Simulation summary

When NaBiCd2Se4 (space group #164) is calculated with HSE06, the calculated minimum direct band gap is 2.00 eV. When RbSrBi (space group #62) is calculated with r²SCAN, the crystal density is 4.78 g/cc and the cohesive energy (E_coh) is 2.49 eV/atom.